DFT results

When the model's 10 Zr atoms bonded to six O in the amorphous Hf0.5Zr0.5O2 in a stack of amorphous Hf0.5Zr0.5O2 on amorphous SiO2 is calculated with PBEsol on HSE06 geometries (remark: atoms' shifts narrowly missed their lab check; one small model of the interface), the ⟨ΔEB⟩ of Zr 3d (initial state, zero at the mean line inside the amorphous Hf₀.₅Zr₀.₅O₂) is 0.03 eV, the initial-state Zr 3d XPS shift (minimum, referenced to the average peak position inside the amorphous Hf₀.₅Zr₀.₅O₂ film) is -0.36 eV and the upper end of the range of initial-state Zr 3d binding-energy shifts from the average line inside the a-Hf₀.₅Zr₀.₅O₂ is 0.63 eV.